Simulation summary

The reaction P=O + HF → P(F)-OH of one molecule with one P=O bond in Si₃₂P₄O₇₄ supercell representing PSG with Si/P = 8 (at one 1.45 Å bond picked for a low product, with the attacked P bonded to 4 O, and the double bond's O to 1 P, at the transition state) was studied in r2SCAN+rVV10 (remark: the glass is a bond-switching model), where its Bader charge of the attacked P equals 3.77 e, its Bader charge of the double bond's O equals -1.43 e, its Bader charge of the molecule's F equals -0.78 e and its Bader charge of the transferred H equals 0.68 e. Within r2SCAN+rVV10, the reaction P-O + H2O → P-OH + H-O of one molecule with one P-O bond in borophosphosilicate glass with three B and two P to 14 Si (modelled as Si28B6P4O75) (at one 1.58 Å bond picked for a low product, with the attacked P bonded to 4 O, and the leaving O to 1 P and 1 Si at an angle of 122° to the bond, before the molecule comes) (remark: the glass is a bond-switching model) is found to have a Bader charge of the attacked P of 3.74 e and a Bader charge of the leaving O of -1.59 e.